DFT results

compound	space group	theory	result	experimental value
Hf3Au2C2	R-3m	r²SCAN	density 14.43 g/cm³; cohesive energy 6.73 eV/atom; states at Fermi level 0.26 per eV per atom	-
NaLaTi2O6	Cmmm	r²SCAN	density 5.07 g/cm³; energy above competing phases -23 meV/atom; cohesive energy 6.48 eV/atom	-
calcite-type gallium borate	R$\bar{3}$c, #167	r²SCAN	density 4.98 g/cm³; energy above competing phases -28 meV/atom; cohesive energy 5.85 eV/atom	-
La4 O19 Pt6	Pn$\bar{3}$, #201	r²SCAN	density 8.62 g/cm³; energy above competing phases 124 meV/atom; cohesive energy 5.23 eV/atom; states at Fermi level 0.40 per eV per atom	-
L12 Pt$_{3}$In	Pm$\bar{3}$m, #221	r²SCAN	density 17.97 g/cm³; energy above competing phases -38 meV/atom; cohesive energy 5.29 eV/atom; states at Fermi level 0.78 per eV per atom	density 18.33 g/cm³ (yixunite, given as specific gravity)
Mg3 N4 Sc2	P$\bar{3}$m1, #164	r²SCAN	density 3.38 g/cm³; cohesive energy 4.80 eV/atom	-
SiO$_{2}$ (silica)	I4$_{1}$/amd, #141	r²SCAN	density 3.89 g/cm³; energy above competing phases 219 meV/atom; cohesive energy 6.22 eV/atom	SiO2 (phase not stated): density 2.66 g/cm³ (298 K), cohesive energy 1857 kJ/mol (atomisation enthalpy)
Al1 C1 Y1	Cmcm, #63	r²SCAN	density 3.95 g/cm³; energy above competing phases 187 meV/atom; cohesive energy 5.44 eV/atom; states at Fermi level 0.19 per eV per atom	-
Cr3 N6 Sc2	P6$_{3}$/mcm, #193	r²SCAN	density 5.20 g/cm³; energy above competing phases 246 meV/atom; cohesive energy 5.33 eV/atom; states at Fermi level 0.03 per eV per atom	-
Sm6Ge2OsS14	P3	r²SCAN	density 5.59 g/cm³	-
Cu2 K1 Pa1 Se4	C2/m, #12	r²SCAN	density 5.73 g/cm³; energy above competing phases -67 meV/atom; cohesive energy 4.30 eV/atom	-
Au1 Cs1 Te1	Pmma, #51	r²SCAN	density 6.18 g/cm³; energy above competing phases -53 meV/atom; cohesive energy 2.95 eV/atom	-